PtSrO₃ [Imma] | DFT-r2SCAN | ΔHf -1.6 eV atom⁻¹